Simulation summary

r2SCAN meta-GGA gives Fe2TiB4 in Immm a magnetic moment of 0.64 μB/atom.
r2SCAN meta-GGA predicts that Pd7MnAs2Te2 in I4/mmm has a magnetic moment of 0.37 μB/atom.
r²SCAN+rVV10 predicts that AgGdTlTe3 in Cmcm has a magnetic moment of 0.00 μB/atom.
r²SCAN+U gives Tl2HgPuCl6 in R3 a magnetic moment of 0.40 μB/atom.
r²SCAN+U gives RuTiFeO6 in P-31c a magnetic moment of 0.22 μB/atom.
r²SCAN+rVV10 predicts that MnTe (manganese telluride) in Pnma has a magnetic moment of 0.00 μB/atom.
r2SCAN meta-GGA gives Co5PaP2 in Immm a magnetic moment of 0.11 μB/atom.
r2SCAN meta-GGA gives PdFeSi in P4/nmm a magnetic moment of 0.65 μB/atom.
r²SCAN+rVV10 gives C16H10ClCuN5O in P-1 a magnetic moment of 0.00 μB/atom.
r²SCAN+U gives Na2Mg2Fe2S3O24Se3 in R3 a magnetic moment of 0.00 μB/atom.
r²SCAN+rVV10 gives C9H16ClCuNO8 in P-1 a magnetic moment of 0.03 μB/atom.
r2SCAN meta-GGA predicts that Zr2CrLi2S6 in C2/m has a magnetic moment of 0.00 μB/atom.
r²SCAN+rVV10 predicts that PuCe3Rb4Te8 in R-3m has a magnetic moment of 0.25 μB/atom.
r2SCAN meta-GGA predicts that Ga2Co2Ca in I4/mmm has a magnetic moment of 0.00 μB/atom.
r2SCAN meta-GGA predicts that CoZr2Si in Pmc21 has a magnetic moment of 0.00 μB/atom.
r2SCAN meta-GGA gives Ru3CoSc4 in I4/mmm a magnetic moment of 0.00 μB/atom.
r2SCAN meta-GGA gives WPuC2 in Pnma a magnetic moment of 0.00 μB/atom.
r²SCAN+U predicts that VZr3F15 in R-3c has a magnetic moment of 0.11 μB/atom.
r2SCAN meta-GGA predicts that Fe2CoNi5 in Pbam has a magnetic moment of 1.41 μB/atom.
r2SCAN meta-GGA predicts that Sc12Ni6Au in Im-3 has a magnetic moment of 0.15 μB/atom.
r2SCAN meta-GGA predicts that InMnAg2S4 in I-4 has a magnetic moment of 0.50 μB/atom.
r²SCAN+rVV10 gives NpPbNa2Br8 in P2/m a magnetic moment of 0.00 μB/atom.
r2SCAN meta-GGA predicts that Sn2Al3FeSc3 in P-62m has a magnetic moment of 0.00 μB/atom.
r2SCAN meta-GGA predicts that Ti4AuZn5 in C2/m has a magnetic moment of 0.00 μB/atom.